α-quartz SiO₂(0001) surface with 9.7 geminal OH groups per nm², etch step (*O)SiF3 + Cl2(g) → *OCl + SiClF3(g) (Cl2 breaking the last Si-O back bond; once the site has reacted with 1 HF), computational cell spanning 1.44 nm² in the surface plane / r2SCAN+rVV10 / calculated pre-reaction bandgap of the thin slab with surface states: 6.26 eV / calculated electronic band gap of the thin slab in the transition structure, with surface states included: 3.33 eV / calculated Eg (thin slab with surface states, after the step, any gaseous product desorbed): 4.11 eV
Si(100)-2×1 with the dangling bond of every dimer atom saturated by one H, etch step (*Si)2(*SiH)SiF + HF(g) → (*Si)2SiF2 + *SiH2 (HF breaking the Si-Si dimer bond; doped with P; P in place of a subsurface Si, two bonds from the site), computational cell spanning 1.18 nm² in the surface plane / HSE06-D3(BJ)//r2SCAN+rVV10 (remark: a state is metallic, and so sensitive to the k-mesh; its electronic state is in doubt; its k-points omit Γ, so the gap may be too wide) / calculated pre-reaction bandgap of the thin slab with surface states: 0.00 eV / calculated electronic band gap of the thin slab in the transition structure, with surface states included: 0.00 eV